Simulation summary

compound	symmetry	theory	density-of-states mass of conduction electrons [m0]	Nc at 300 K [cm⁻³]	ΔE to next CB [eV]	mh [m0]	DOS effective mass m*_DOS (holes) [m0]	effective density of states in the valence band at 300 K [cm⁻³]
Ca2LaVN4	Pmn21	DFT-r2SCAN	1.4	4e+19	0.28	1.9	2.3	8.8e+19
Pb2PtF8	C2/m	DFT-r2SCAN	2.8	1.2e+20	0.91	2.1	2.1	7.9e+19